CaBeI₄ (Cmcm) by r2SCAN+rVV10 -> calculated energy gap 2.94 eV
RbLiP (I4/mmm) by r2SCAN+rVV10 -> atomic volume 25.1 A^3/atom
LiBa₄O₃ (R-3m) by r2SCAN, for the best-conducting or the mean polarisation -> first plasmon energy E_p (best-conducting or mean polarisation) 2.09 eV
MgTi₂N₃ (Immm) by r2SCAN -> electrical resistivity at 300 K 26.6 μΩ·cm
LiB₃ (P4₂/mmc) by r2SCAN -> atomic volume 9.4 A^3/atom
Rb₂BiPaO₆ (Fm-3m) by the Bethe-Salpeter equation (on r2SCAN's bands) -> Bethe-Salpeter binding energy E_b of the first singlet exciton 0.403 eV, E(S_1) − E(T_1) 147.4 meV
SrCaZnBiAs (Cmc2₁) by HSE06 -> calculated energy gap 0.48 eV
RbGe₃As₃ (Pnma) by HSE06 -> calculated energy gap 1.19 eV
Mn₃Cl₈ (P2) by r2SCAN+rVV10 -> m_e* 4.44 m_0
Pd₂PbBi₂ (I4/mmm) by r2SCAN -> rms electron velocity at the Fermi level 8.41 10⁵ m/s
SrTl₄ (I4/m), wavelength: 800, thickness: 10 by PBEsol, for the best-conducting or the mean polarisation -> first plasmon energy E_p (best-conducting or mean polarisation) 9.74 eV
Cs2Nb3ReO12 (R3) by r2SCAN -> theoretical density 5.33 g cm⁻³, E_hull (compound itself excluded from the hull) 16 meV/atom, cohesive energy of the solid 6.04 eV per atom